DFT results

At the r2SCAN meta-GGA level, a Zn atom (bonded to 4 O; 3.74 Å from the defect) at an O vacancy holding two H (charge 0; as two H on metals; the missing O was bonded to 3 In and 1 Zn; nearest metals In at 1.7 Å, Zn at 2.3 Å, In at 2.4 Å, In at 2.7 Å and In at 3.6 Å) in amorphous In-Zn mixed oxide with a molar In-to-Zn ratio of 1:3 (remark: not checked against measurements; a learned potential made the glass; with the core hole its sign may differ) shows an initial-state Zn 1s core-level binding energy shift relative to the Zn average in the defect-free film of -0.23 eV and an initial-state Zn 1s core-level binding energy shift relative to the same atom in the defect-free structure of -0.12 eV. At the r2SCAN meta-GGA level, a Zn atom (bonded to 4 O; 2.73 Å from the defect) at interstitial H (charge +1; as a hydroxyl; nearest metals Ga at 2.2 Å, Zn at 2.3 Å, Zn at 2.3 Å, Zn at 2.7 Å and Zn at 2.8 Å) in amorphous oxide with a metal composition of In:Ga:Zn = 1:3:6 (remark: not checked against measurements; a learned potential made the glass; includes a lasting rearrangement of the glass; without the cell's charged background, about 0.2 eV higher per unit of positive charge; with the core hole its sign may differ) shows an initial-state Zn 1s core-level binding energy shift relative to the Zn average in the defect-free film of 0.37 eV and an initial-state Zn 1s core-level binding energy shift relative to the same atom in the defect-free structure of 0.08 eV. At the r2SCAN meta-GGA level, a Zn atom (bonded to 4 O; 2.51 Å from the defect) at interstitial H (charge -1; as a hydroxyl; nearest metals Zn at 2.5 Å, Zn at 2.5 Å, Zn at 2.6 Å, Zn at 2.7 Å and In at 2.9 Å) in amorphous In-Zn oxide (In:Zn = 1:5) (remark: not checked against measurements; a learned potential made the glass; it may ionize in a larger cell; metals trap two of the electrons, and in HSE06 such forms are almost never as stable as charge +1; includes a lasting rearrangement of the glass; without the cell's charged background, about 0.2 eV higher per unit of positive charge; with the core hole its sign may differ) shows an initial-state Zn 1s core-level binding energy shift relative to the Zn average in the defect-free film of 0.34 eV and an initial-state Zn 1s core-level binding energy shift relative to the same atom in the defect-free structure of 0.37 eV. According to r2SCAN meta-GGA, a Zn atom (neighbours O at 1.85, 1.87 and 2.02 Å; nearest metal Zn at 2.75 Å; 2.18 Å from the defect) at an O vacancy (charge +2; the missing O was bonded to 3 Zn; nearest metals Zn at 2.1 Å, Zn at 2.2 Å, Zn at 2.8 Å, Zn at 2.8 Å and Zn at 3.2 Å) in amorphous In-Zn oxide (In:Zn = 1:2) (remark: not checked against measurements; a learned potential made the glass; without the cell's charged background, about 0.2 eV higher per unit of positive charge; with the core hole its sign may differ) has an initial-state Zn 1s core-level binding energy shift relative to the Zn average in the defect-free film of 1.62 eV and an initial-state Zn 1s core-level binding energy shift relative to the same atom in the defect-free structure of 1.45 eV.